Simulation summary

Compound, Symmetry, Case, Method, Remark, "Change in the relaxed work of separation per P atom (its segregation energy from the crystal to the new surface, negative if it embrittles) [eV]", Relative change in the relaxed work of separation (from the pure crystal's) [%], Relaxed work of separation (both faces together) [J/m²]
hexagonal tantalum mononitride, "P-6m2, hexagonal", "cleavage along a (10-10) plane doped with P at N sites, WC-type structure, 2.95 P per nm² or 1 per 4 primitive surface cells, neutral cell, cleaved between planes 1.70 Å apart, N-terminated on one side and Ta-terminated on the other", RPBE on rescaled r2SCAN geometries, "not checked against measurements; may be of another magnetic state; the clean faces are a reconstruction, which may need heat to form", -1.83, -29.2, 2.06
tetragonal moly disilicide, "I4/mmm, tetragonal", "cleavage along a (001) plane doped with P at Si sites, C11b structure, P sheet of 2.44 nm⁻² or 1 per 4 primitive surface cells, uncharged cell, fracture plane between atomic layers spaced 1.33 Å, Si outermost on each face", RPBE on rescaled r2SCAN geometries, not checked against measurements, -0.99, -8.7, 3.97